Simulation summary

Q: What does r2SCAN+rVV10 give for a free-standing α-PbO2-type (Pbcn) GeO2(001) slab with 10 cation layers (indexed on a 4.3 × 5.3 × 4.8 Å cell, bare) (remark: not checked against measurements)?
A: The tensile surface stress along the 4.30 Å in-plane lattice vector (compression negative) is -3.31 N/m, the surface stress component perpendicular to the 4.30 Å axis (positive in tension) is -2.74 N/m and the shear surface stress abs(f12) (axis 1 along the 4.30 Å lattice vector) is 0.00 N/m.